Calculated properties

Calculations on the gas-phase protolysis Co(acac)2 + HCOOH → Co(HCOO)(acac) + Hacac (Hacac: acetylacetone (enol), acac: acetylacetonate) with ωB97X-D3(BJ) yield an activation entropy at 298 K and 1 bar (from separated reactants, quartet path) of -163.3 J/(mol K) and a zero-point contribution to the activation enthalpy (from separated reactants, quartet path) of 2.5 kJ/mol. Calculations on wurtzite AlN with Sc on 25% of the cation sites ((0001) film at -1% biaxial strain, one quasi-random Al36Sc12N48 cell) with r²SCAN+rVV10 yield an average volume per cation of 22.21 Å3, a c/a ratio of 1.583, an average internal parameter u of 0.3865 and a mean in-plane stress (tensile positive) of -3.6 GPa. With LAK on r²SCAN geometries, we obtain for an O atom (bonded to 1 In, 1 Ga and 2 Zn; to 1 In and 3 Zn without the defect; 2.70 Å from the defect) at an O vacancy (charge +2; the missing O was bonded to 1 In, 1 Ga and 2 Zn; nearest metals Ga at 2.0 Å, Zn at 2.1 Å, Zn at 2.6 Å, In at 2.7 Å and Zn at 3.2 Å) in amorphous phase of In-Ga-Zn-O with 1:1:4 cation stoichiometry (remark: such values missed their lab check; a learned potential made the glass; includes a lasting rearrangement of the glass) a ¹⁷O quadrupolar coupling constant C_Q of 3.23 MHz. Calculations on Cu3Au-type HfIr$_{3}$ with RPBE (remark: not checked against measurements) yield a λ$_{ep}$ of 0.414, an electron–phonon transport coupling parameter of 0.436 and an Allen-Dynes logarithmic average phonon frequency of 14.1 meV. Calculations on a surface Si atom (bonded to 3 Co and 2 Si, and to C and Mg of the adsorbate; level with the adsorbate-free surface's top heavy atom) beside intact adsorbed MgCp2 on CoSi$_{2}$(111) without adsorbates, its outer trilayer consisting of one Co plane between two Si planes (areal coverage of 0.91 per square nanometer) with r²SCAN ΔSCF on r²SCAN+rVV10 geometries (remark: its lab check passed, but had no case like this; partly dissociated, with a bond stretched by over 18%) yield a Si 2p3/2 core-electron binding energy (CEBE) from E$_{F}$ on a scale anchored to one measured line of 99.26 eV, a Si 2p3/2 chemical shift referenced to the substrate's own Si 2p3/2 line of -0.13 eV, an initial-state contribution to the substrate-referenced silicon 2p3/2 binding-energy shift of -0.06 eV and a core-hole screening contribution to the Si 2p3/2 BE shift relative to the substrate signal of -0.07 eV. Calculations on the reaction HI(g) → I(surface) + 1/2 H2(g) on initially unpassivated aluminum (111) surface with iodine adsorbed to an areal density of 4.8 atoms/nm² (0.83 nm² supercell) with r²SCAN+rVV10 (remark: this method missed its lab check) yield an average reaction energy from zero to this coverage of -1.41 eV. With r²SCAN+rVV10, we obtain for the reaction HfCl4 → HfCl3* + Cl* on amorphous TiO2 with 4.1 OH per nm² (1.46 nm² cell) (remark: this method missed its lab check on barriers; one patch of a glass that a learned potential made) an activation barrier relative to the adsorbed state of 0.57 eV and a transition-state energy relative to the separated reactants of -1.54 eV. With r²SCAN, we obtain for Sn at a substitutional site in elemental silver (Ag) (Fm-3m) an Ω$_{rel}$ (supercell size: 216 sites) of 6.4 Å3, a shortest defect–Ag distance of 2.94 angstrom and a Bader charge on the Sn point-defect atom of 0.30 e. Calculations on glide by [110] on the (001) slip plane of cobalt monosilicide (CoSi) (P2$_{1}$3) (cut between adjacent atomic planes with a spacing of 1.28 Å) with r²SCAN (remark: not checked against measurements; a lower, probably false magnetic state was set aside; this method probably overstates the magnetism) yield an unstable stacking-fault energy, relaxed only along the normal of 2831 mJ/m² and a normalised shear displacement at the peak of the γ-line, out-of-plane relaxation only of 0.69. With r²SCAN, we obtain for Pd incorporated on the Mo sublattice in C11b molybdenum disilicide (remark: not checked against measurements) a defect relaxation volume of 2.3 Å3, a rate of change of formation energy with (001) in-plane biaxial tensile strain of -82 meV/% and a formation energy change per unit tensile strain under [100] uniaxial stress of -31 meV/%. Calculations on N at an interstitial site complexed with O at an interstitial site in silicon (Si) (ground-state configuration in each charge state) with r²SCAN yield an Ω$_{rel}$ for q = -1 with E$_{F}$ at the valence-band maximum of 11.6 Å3, an Ω$_{rel}$ for q = -1 with E$_{F}$ at the conduction-band minimum of 14.5 Å3, a lower bound over defect orientations of the formation energy change per unit tensile biaxial strain in the (001) plane, charge -1, Fermi level at VBM of -180 meV/%, a maximum dE_f/dε over defect orientations for biaxial tensile strain in the (001) plane, q = -1, E$_{F}$ at the VBM of 93 meV/%, a strain derivative of the defect formation energy for uniaxial stress along [110] (tensile strain positive), charge state -1, E$_{F}$ at the VBM, minimum over defect orientations of -142 meV/% and a formation energy change per unit tensile strain under [110] uniaxial stress, highest value over orientations, q = -1, E$_{F}$ at the valence band maximum of 65 meV/%. Calculations on the reaction ZnCl2(en)* + 2 H* (on O) → Zn vacancy holding 2 H + ZnCl2(en)(g) (en = ethylenediamine) at a top Zn atom (originally bonded to 3 O) on wurtzite-type ZnO(10-10), clean surface (1.34 nm² supercell) with rev-vdW-DF2//r²SCAN+rVV10 (remark: not checked against measurements; a state may be metastable) yield an energy cost of releasing the etch product from the surface into the gas phase of 3.01 eV. Calculations on Cu incorporated on the Si sublattice in α-quartz silicon dioxide (P3$_{2}$21) (charge 0, spin 3/2, about C2 symmetry, nucleus: O with 2 Si at 1.61 to 1.62 Å, 4.23 Å from the atom with the most spin, mean of 2 alike) with PBEsol on HSE06 geometries yield a ¹⁷O A$_{iso}$ of -0.21 MHz, a ¹⁷O dipolar hyperfine coupling T (A∥ = a$_{iso}$ + 2T) of -2.50 MHz, a quadrupolar coupling constant χ of oxygen-17 of -4.84 MHz and an atomic spin population (Voronoi partitioning) of 0.046 electrons. With r²SCAN+rVV10//rev-vdW-DF2, we obtain for CO$_{2}$ adsorbed on F-precovered Rh(111) with 11.9 F atoms per nm² (supercell area of 1.01 nm²) (remark: the same calculation in rev-vdW-DF2 missed its lab check on clean surfaces; the slab's lower magnetic state isn't used; it binds differently on the clean surface) a change in E$_{ads}$ with respect to the pristine surface (positive = less strongly bound) of -0.30 eV. With transition-state theory on r²SCAN+rVV10, we obtain for the reaction Ru(tmm)(CO)3 → Ru(tmm)(CO)2* + CO (Ru(tmm)(CO)3 = tricarbonyl(trimethylenemethane)ruthenium) at a full inhibitor layer of (dimethylamino)trimethylsilane (bound by SiMe3(NMe2) + H* → SiC3H9* + C2H7N; 2.7 per nm²) on a-MoO$_{3}$ with 4.1 OH/nm² (Mo native oxide model) (surface cell area 1.46 nm², p = 10 Pa) (remark: not checked against measurements; one patch of a glass that a learned potential made; with estimated vibrations) a log10 of the net rate per site in s⁻¹ at 150 °C, ignoring competing reactions of -18.9, a log10 of the net rate per site in s⁻¹ at 250 °C, ignoring competing reactions of -15.3 and a log10 of the net rate per site in s⁻¹ at 350 °C, ignoring competing reactions of -12.9. Calculations on the gas-phase ion-pair formation e⁻ + SiCl3Br → SiCl3⁺ + Br⁻ + e⁻ with B2GP-PLYP-D3(BJ)//ωB97X-D3(BJ) (remark: not checked against measurements) yield a minimum energy thermochemically required for the reaction at 0 K of 8.46 eV. Calculations on WCl5 adsorbed on a full inhibitor layer of acetylacetone (enol) (bound by Hacac + OH* → C5H7O2* + H2O; 3.6 per nm²), less one molecule per cell, on amorphous Al$_{2}$O$_{3}$ with 7.2×10¹⁴ OH/cm² (surface cell area 1.11 nm²) with transition-state theory on r²SCAN+rVV10 (remark: not checked against measurements; one patch of a glass that a learned potential made; the slab has a lower form; with estimated vibrations) yield an E$_{a}$(molecular desorption, 400 °C) in the Arrhenius rate law of 1.13 eV, a log₁₀ of the Arrhenius prefactor for desorption of the intact molecule, in s⁻¹, at 400 °C of 18.1, a log10[k$_{des}$,mol (s⁻¹)] at 250 °C of 7.1, a log10[k$_{des}$,mol (s⁻¹)] at 400 °C of 9.6 and a log10[k$_{des}$,mol (s⁻¹)] at 550 °C of 11.1. With r²SCAN on r²SCAN+rVV10 geometries, we obtain for a C atom (bonded to 3 H and C; one of 2 alike) of intact adsorbed tricarbonyl(2,3-dimethylbutadiene)ruthenium on Ru(0001), with a quarter layer of O in hcp hollows (2×2) (coverage 0.99 per nm²) (remark: at best metastable, as a reacted form is lower) a ground-state QTAIM charge of C of -0.02 e. Calculations on F⁻-induced cleavage of the Ge–O bond in a Ge(OH)$_{3}$-OSiH$_{3}$ cluster representing the oxide of SiGe in water (1 M etchant, 3 more waters treated explicitly, associative channel) with ωB97M-V/SMD//B3LYP-D4 (remark: this method missed its lab check) yield a gas-phase electronic contribution to the activation free energy at 25 °C of -121.1 kJ mol⁻¹, a solvation contribution to the Gibbs free energy of activation (implicit solvent, 25 °C) of 97.3 kJ mol⁻¹, a zero-point energy contribution to the Gibbs free energy of activation at 25 °C of 13.3 kJ mol⁻¹, a thermal enthalpy term ΔH‡_therm of the Gibbs energy of activation at 25 °C of -6.2 kJ mol⁻¹ and a −TΔS contribution to ΔG‡ at 25 °C of 70.9 kJ mol⁻¹. Calculations on a Si atom (bonded to 4 F, and to 2 Ru of the surface) of intact adsorbed SiF4 on pristine RuAl (110) facet (areal coverage of 1.00 per square nanometer) with PBEsol ΔSCF on r²SCAN+rVV10 geometries (remark: not checked against measurements; partly dissociated, with a bond stretched by over 18%; at best metastable, as a reacted form is lower) yield a XPS chemical shift of Si 2p3/2 vs. Si bonded to 4 F in SiF$_{4}$(g) (adsorbate-free surface work function added) of -5.04 eV. Calculations on the gas-phase reaction P(tBu)Cl2 → PCl2 + tBu with a collision-limit estimate on PBE0-D3(BJ) (remark: not checked against measurements) yield a log₁₀ of the upper-bound high-pressure-limit rate coefficient in s⁻¹ at 200 °C of -7.6, a log₁₀ of the upper-bound high-pressure-limit rate coefficient in s⁻¹ at 300 °C of -2.8 and a log₁₀ of the upper-bound high-pressure-limit rate coefficient in s⁻¹ at 400 °C of 0.6. Calculations on the reaction RuCp2 → C10H9Ru* + H* (by C-H scission, and then H2O leaves to the gas, taking the surface's OH with it; RuCp2 = bis(cyclopentadienyl)ruthenium) on Cu2O(100) with 5.6 bridging OH per nm² (a model of copper's native oxide) (1.43 nm² cell) with HSE06-D3(BJ)//r²SCAN+rVV10 (remark: not checked against measurements) yield a reaction energy including product desorption, relative to the separated reactants of -0.48 eV. With r²SCAN on r²SCAN+rVV10 geometries, we obtain for a substrate-free ZrO$_{2}$ film 6 cation layers thick, cut parallel to the (100) plane of the monoclinic P21/c crystal (2 × (O → NH) per face per cell, cell area 28 Å²) (remark: not checked against measurements) an E$_{surf}$ (mean of both faces, relative to the crystal and free NH3 and H2O at 0 K) of 2.80 J m-2, an E − E$_{ref}$ (ref.: bulk monoclinic P21/c with isolated NH$_{3}$ and H$_{2}$O at 0 K) of 805.5 meV per cation and a ΔE per O → NH substitution vs. the bare slab (NH$_{3}$ in, H$_{2}$O out, negative if favorable) of 0.921 eV. Calculations on the gas-phase reaction BMe2(NHiPr) → BHMe2 + HN=CMe2 with ωB97M-V//PBE0-D3(BJ) (remark: not checked against measurements) yield a ΔH‡ (298 K), one step of 216.8 kJ mol⁻¹, an activation Gibbs energy ΔG‡ at 298 K and 1 bar for a single step of 219 kJ mol⁻¹, an activation Gibbs energy ΔG‡ at 500 K and 1 bar for a single step of 220 kJ mol⁻¹ and an activation Gibbs energy ΔG‡ at 700 K and 1 bar for a single step of 220 kJ mol⁻¹.